Simulation summary

Formula & Symmetry & Functional & Result \\
\hline
TiRu$_{4}$Si$_{3}$ & #47 & r2SCAN & titanium 3d density of states at the Fermi energy per eV per titanium atom 0.29; ruthenium 4d density of states at the Fermi energy per eV per ruthenium atom 0.11; silicon 3p density of states at the Fermi energy per eV per silicon atom 0.040 \\
V$_{2}$Ni$_{9}$Sn & #123 & r2SCAN & E$_{f}$ -0.16 eV/atom \\
V$_{7}$Zn & #166 & r2SCAN & occupation n_3d per V atom 4.0; centre of gravity of the occupied V 3d states with respect to the Fermi energy -1.49 eV; occupation n_3d per Zn atom 9.9; centre of gravity of the occupied Zn 3d states with respect to the Fermi energy -7.34 eV \\
RbKAu$_{2}$Te$_{2}$ & #164 & r2SCAN+rVV10 & total DOS at the Fermi energy calculated with SOC 0.02 per eV per atom \\
Sr$_{2}$Au$_{2}$Ge & #12 & r2SCAN & main component V$_{zz}$ of the EFG tensor at Ge -5.84 ×10²¹ V/m²; asymmetry parameter η of the Ge EFG tensor 0.52; magnitude of the Ge quadrupole coupling constant 27.7 MHz; highest-frequency Ge NQR line 4.51 MHz \\
La2N2S & C2/c & r2SCAN & m$_{h}$* (∥ b) 0.31 m_0; hole effective mass at 35 degrees from the crystallographic c direction 1.5 m_0; m$_{h}$* (35° from a*) 7.3 m_0 \\
FrSnSe$_{2}$S & #2 & r2SCAN+rVV10 & main component V$_{zz}$ of the EFG tensor at Fr 10.8 ×10²¹ V/m²; asymmetry parameter η of the Fr EFG tensor 0.63; main component V$_{zz}$ of the EFG tensor at Sn -6.52 ×10²¹ V/m²; asymmetry parameter η of the Sn EFG tensor 0.45; main component V$_{zz}$ of the EFG tensor at S 11.5 ×10²¹ V/m²; asymmetry parameter η of the S EFG tensor 0.90 \\
NiCu2Au & Pmmm & r2SCAN & mean atoms-in-molecules (AIM) charge on Ni 0.03 e; mean atoms-in-molecules (AIM) charge on Cu 0.19 e; mean atoms-in-molecules (AIM) charge on Au -0.40 e \\